Calculated properties

Calculations on In on C's site in 4H-SiC [P63mc] (4H polytype, hexagonal (h) C site, charge +2, 3 unpaired electrons, no free-carrier scattering, 1e20 defects/cm³, averaged over directions) with PBEsol (partly with r2SCAN force constants) + T-matrix and Boltzmann transport (remark: the same calculation in r2SCAN missed its lab check on dopants that give free carriers; the defect's scattering is probably a little low; leaves out scattering by the defect's spin or reorientation; from a small supercell, whose images affect the defect strongly) yield a lattice thermal conductivity at 200 K of 185 W/(m K), a lattice thermal conductivity at 400 K of 111 W/(m K) and a lattice thermal conductivity at 600 K of 82.7 W/(m K).
Calculations on Y on Ge's site in diamond-cubic Ge [Fd-3m] (charge +1, Y relaxed off the site, no free-carrier scattering, 1e20 defects/cm³) with HSE06 (partly with r2SCAN force constants) + T-matrix and Boltzmann transport (remark: the same calculation in r2SCAN missed its lab check on dopants that give free carriers; from a small supercell, whose images affect the defect strongly; rough, as an atom is too loosely held to be harmonic) yield a lattice thermal conductivity at 200 K of 30.3 W/(m K), a lattice thermal conductivity at 400 K of 19.5 W/(m K) and a lattice thermal conductivity at 600 K of 14.9 W/(m K).
With r2SCAN + T-matrix and Boltzmann transport, we obtain for a substitutional Ga impurity at the Mg site in MgO (charge +1, no free-carrier scattering, 1e20 defects/cm³) (remark: this method missed its lab check on dopants that give free carriers; the defect's scattering is probably a little low) a lattice thermal conductivity at 200 K of 65.8 W/(m K), a lattice thermal conductivity at 400 K of 33.3 W/(m K) and a lattice thermal conductivity at 600 K of 21.6 W/(m K).
With PBEsol (partly with r2SCAN force constants) + T-matrix and Boltzmann transport, we obtain for a substitutional Bi impurity at the As site in GaAs (neutral, 1e20 defects/cm³) (remark: the same calculation in r2SCAN missed its lab check) a lattice thermal conductivity at 200 K of 29.1 W/(m K), a lattice thermal conductivity at 400 K of 16.1 W/(m K) and a lattice thermal conductivity at 600 K of 11.1 W/(m K).
With HSE06 (partly with r2SCAN force constants) + T-matrix and Boltzmann transport, we obtain for Pb on Si's site in diamond cubic Si [Fd-3m] (neutral, 1e20 defects/cm³) (remark: the same calculation in r2SCAN missed its lab check) a lattice thermal conductivity at 200 K of 79.9 W/(m K), a lattice thermal conductivity at 400 K of 51.2 W/(m K) and a lattice thermal conductivity at 600 K of 38.2 W/(m K).
With HSE06 (partly with r2SCAN force constants) + T-matrix and Boltzmann transport, we obtain for a substitutional F impurity at the As site in AlAs (charge +2, F relaxed off the site, no free-carrier scattering, 1e20 defects/cm³) (remark: the same calculation in r2SCAN missed its lab check on dopants that give free carriers; the defect's scattering is probably a little low) a lattice thermal conductivity at 200 K of 34.1 W/(m K), a lattice thermal conductivity at 400 K of 21.6 W/(m K) and a lattice thermal conductivity at 600 K of 16.6 W/(m K).
Calculations on a substitutional Be impurity at the Al site in zinc blende AlP (charge -1, no free-carrier scattering, 1e20 defects/cm³) with PBEsol (partly with r2SCAN force constants) + T-matrix and Boltzmann transport (remark: the same calculation in r2SCAN missed its lab check on dopants that give free carriers; the defect's scattering is probably a little low) yield a lattice thermal conductivity at 200 K of 113 W/(m K), a lattice thermal conductivity at 400 K of 49.1 W/(m K) and a lattice thermal conductivity at 600 K of 31.0 W/(m K).
With HSE06 (partly with r2SCAN force constants) + T-matrix and Boltzmann transport, we obtain for P on B's site in cubic BAs [F-43m] (charge +1, 1 unpaired electron, no free-carrier scattering, 1e20 defects/cm³) (remark: the same calculation in r2SCAN missed its lab check on dopants that give free carriers; leaves out scattering by the defect's spin or reorientation; rough, as its electronic state depends on the k-points) a lattice thermal conductivity at 200 K of 141 W/(m K), a lattice thermal conductivity at 400 K of 109 W/(m K) and a lattice thermal conductivity at 600 K of 92.3 W/(m K).
With HSE06 (partly with r2SCAN force constants) + T-matrix and Boltzmann transport, we obtain for a substitutional Ga impurity at the Si site in beta-Si3N4 [P63/m, hexagonal] (charge -1, no free-carrier scattering, 1e20 defects/cm³, averaged over directions) (remark: the same calculation in r2SCAN missed its lab check on dopants that give free carriers; the defect's scattering is probably a little low; this method makes the pure crystal's conductivity far too high) a lattice thermal conductivity at 200 K of 137 W/(m K), a lattice thermal conductivity at 400 K of 73.1 W/(m K) and a lattice thermal conductivity at 600 K of 51.7 W/(m K).
Calculations on W on B's site in zinc-blende BP [F-43m] (charge -1, no free-carrier scattering, 1e20 defects/cm³) with r2SCAN + T-matrix and Boltzmann transport (remark: this method missed its lab check on dopants that give free carriers) yield a lattice thermal conductivity at 200 K of 148 W/(m K), a lattice thermal conductivity at 400 K of 91.1 W/(m K) and a lattice thermal conductivity at 600 K of 70.3 W/(m K).
Calculations on a substitutional Pt impurity at the Al site in sapphire (Al2O3) (charge +1, no free-carrier scattering, 1e20 defects/cm³, averaged over directions) with PBEsol (partly with r2SCAN force constants) + T-matrix and Boltzmann transport (remark: the same calculation in r2SCAN missed its lab check on dopants that give free carriers; the defect's scattering is probably a little low) yield a lattice thermal conductivity at 200 K of 36.1 W/(m K), a lattice thermal conductivity at 400 K of 18.5 W/(m K) and a lattice thermal conductivity at 600 K of 13.0 W/(m K).
Calculations on a B interstitial in InP (charge +1, no free-carrier scattering, 1e20 defects/cm³) with r2SCAN + T-matrix and Boltzmann transport (remark: this method missed its lab check on dopants that give free carriers; the defect's scattering is probably a little low) yield a lattice thermal conductivity at 200 K of 27.6 W/(m K), a lattice thermal conductivity at 400 K of 15.7 W/(m K) and a lattice thermal conductivity at 600 K of 11.1 W/(m K).
With HSE06 (partly with r2SCAN force constants) + T-matrix and Boltzmann transport, we obtain for a C interstitial in AlN (charge -2, no free-carrier scattering, 1e20 defects/cm³, averaged over directions) (remark: the same calculation in r2SCAN missed its lab check on dopants that give free carriers; the defect's scattering is probably a little low; from a small supercell, whose images affect the defect strongly) a lattice thermal conductivity at 200 K of 199 W/(m K), a lattice thermal conductivity at 400 K of 109 W/(m K) and a lattice thermal conductivity at 600 K of 78.7 W/(m K).
Calculations on substitutional W in diamond (C) (neutral, 2 unpaired electrons, 1e20 defects/cm³) with r2SCAN + T-matrix and Boltzmann transport (remark: this method missed its lab check; leaves out scattering by the defect's spin or reorientation) yield a lattice thermal conductivity at 200 K of 443 W/(m K), a lattice thermal conductivity at 400 K of 397 W/(m K) and a lattice thermal conductivity at 600 K of 372 W/(m K).
With PBEsol (partly with r2SCAN force constants) + T-matrix and Boltzmann transport, we obtain for a substitutional F impurity at the N site in GaN (neutral, F relaxed off the site, like an interstitial beside a vacancy, 1e20 defects/cm³, averaged over directions) (remark: the same calculation in r2SCAN missed its lab check) a lattice thermal conductivity at 200 K of 101 W/(m K), a lattice thermal conductivity at 400 K of 63.0 W/(m K) and a lattice thermal conductivity at 600 K of 47.7 W/(m K).
With r2SCAN + T-matrix and Boltzmann transport, we obtain for a substitutional As impurity at the O site in monoclinic Ga2O3 (threefold (two tetrahedral Ga neighbors) O site, charge +1, no free-carrier scattering, 1e20 defects/cm³, averaged over directions) (remark: this method missed its lab check on dopants that give free carriers; the defect's scattering is probably a little low) a lattice thermal conductivity at 200 K of 20.8 W/(m K), a lattice thermal conductivity at 400 K of 10.8 W/(m K) and a lattice thermal conductivity at 600 K of 7.43 W/(m K).
With r2SCAN + T-matrix and Boltzmann transport, we obtain for a substitutional Nb impurity at the Ge site in zinc blende GeSi (ordered model, charge -1, 2 unpaired electrons, no free-carrier scattering, 1e20 defects/cm³) (remark: this method missed its lab check on dopants that give free carriers; leaves out scattering by the defect's spin or reorientation; the real, disordered material conducts heat much less well) a lattice thermal conductivity at 200 K of 68.0 W/(m K), a lattice thermal conductivity at 400 K of 40.3 W/(m K) and a lattice thermal conductivity at 600 K of 30.3 W/(m K).
Calculations on a Cu interstitial in ZnO (charge +1, no free-carrier scattering, 1e20 defects/cm³, averaged over directions) with r2SCAN + T-matrix and Boltzmann transport (remark: this method missed its lab check on dopants that give free carriers; the defect's scattering is probably a little low) yield a lattice thermal conductivity at 200 K of 37.9 W/(m K), a lattice thermal conductivity at 400 K of 20.9 W/(m K) and a lattice thermal conductivity at 600 K of 14.2 W/(m K).
Calculations on the Ga vacancy in GaP (charge -3, no free-carrier scattering, 1e20 defects/cm³) with HSE06 (partly with r2SCAN force constants) + T-matrix and Boltzmann transport (remark: the same calculation in r2SCAN missed its lab check on dopants that give free carriers; the defect's scattering is probably a little low; the change in the bonds probably reaches beyond the atoms calculated; from a small supercell, whose images affect the defect strongly; a lower structure may have been missed; this charge state may not be the stable one) yield a lattice thermal conductivity at 200 K of 44.8 W/(m K), a lattice thermal conductivity at 400 K of 26.8 W/(m K) and a lattice thermal conductivity at 600 K of 20.2 W/(m K).
With PBEsol (partly with r2SCAN force constants) + T-matrix and Boltzmann transport, we obtain for a substitutional F impurity at the N site in cubic BN (charge +2, no free-carrier scattering, 1e20 defects/cm³) (remark: the same calculation in r2SCAN missed its lab check on dopants that give free carriers; the defect's scattering is probably a little low) a lattice thermal conductivity at 200 K of 734 W/(m K), a lattice thermal conductivity at 400 K of 365 W/(m K) and a lattice thermal conductivity at 600 K of 291 W/(m K).
With PBEsol (partly with r2SCAN force constants) + T-matrix and Boltzmann transport, we obtain for Zn on Be's site in wurtzite BeO [P63mc] (neutral, 1e20 defects/cm³, averaged over directions) (remark: the same calculation in r2SCAN missed its lab check) a lattice thermal conductivity at 200 K of 233 W/(m K), a lattice thermal conductivity at 400 K of 145 W/(m K) and a lattice thermal conductivity at 600 K of 102 W/(m K).
Calculations on a substitutional Co impurity at the In site in bixbyite In2O3 [Ia-3, cubic] (S6-symmetric In site, neutral, 1e20 defects/cm³) with HSE06 (partly with r2SCAN force constants) + T-matrix and Boltzmann transport (remark: the same calculation in r2SCAN missed its lab check) yield a lattice thermal conductivity at 200 K of 20.4 W/(m K), a lattice thermal conductivity at 400 K of 8.95 W/(m K) and a lattice thermal conductivity at 600 K of 6.05 W/(m K).